At the r2SCAN level, a neutral Ti-on-Mo antisite (Ti_{Mo}) in titanium molybdenum nitride (TiMoN2) (#194) (32-atom supercell) shows a mean outward relaxation of the nearest neighbours around the defect of -0.007 Å and a largest host-atom relaxation distance of 0.019 Å.
At the r²SCAN+D3(BJ) level, a neutral S vacancy (V_{S}) (next to 2 Mo and 1 Ti) in Mo3TiS6Se2 (#25) (24-atom supercell) shows a mean outward relaxation of the nearest neighbours around the defect of 0.159 Å and a largest host-atom relaxation distance of 0.484 Å.
At the r2SCAN level, a neutral Sc-on-Sn antisite (Sc_{Sn}) in scandium tin nitride (Sc3SnN2) (#194) (36-atom supercell) shows a mean outward relaxation of the nearest neighbours around the defect of 0.026 Å and a largest host-atom relaxation distance of 0.086 Å.
At the r2SCAN level, a neutral P-on-Sb antisite (P_{Sb}) in Al6P2As3Sb (#156) (48-atom supercell) shows a mean outward relaxation of the nearest neighbours around the defect of -0.186 Å and a largest host-atom relaxation distance of 0.219 Å.